Calculated properties

compound; space group; theory; remark; formation energy [eV per atom]
YZr2Pt2Rh; I4mm; vdW-DF2; -; -1.0
InGa3P4; Amm2; PET-OMAD-S+D3(BJ) (machine-learned potential); -; -0.3
CsAuZnTeSe; C2/m; HSE06; -; -0.8
MoCu2; R-3m; r2SCAN+SOC; doubtful: it includes the strain energy of another functional's geometry; 0.3
Ta3MoGa2C2; P3m1; r2SCAN+SOC; -; -0.5
Ta3Mo3Al2C4; P-3m1; SOGGA; -; -0.4
TiRh2Ge2; I4/mmm; HSE06; -; -0.6
LiNbO3-type zinc metastannate; -; MACE-MPA-0 (machine-learned potential); -; -1.7
TiTe2S; P21/m; mBEEF; doubtful: it includes the strain energy of another functional's geometry; -0.7
Cd2SnSiBi4; I-4; MACE-MPA-0 (machine-learned potential); -; 0.2
Li2Pb; Cmcm; MACE-MPA-0 (machine-learned potential); -; -0.3
CsRbHgTe; F-43m; r2SCAN; -; -0.9
InHSe; P-1; PET-MAD-S 1.6+D3(BJ) (machine-learned potential); -; -0.4
SrCaPtCu; F-43m; SG4; -; -0.3
CsAlC2O6; R-3; LDA; -; -2.2
Ca2Ge3O8; C2/m; PBEsol; -; -2.3